Calculated properties

Task: estimate the DFT-HSE06 result for a (010)-oriented Al3Au2IrZrHf2 surface (Amm2) (d_slab = 17.5 Å).
Answer: density of states within about 0.2 eV of the Fermi energy 0.379 states/eV per atom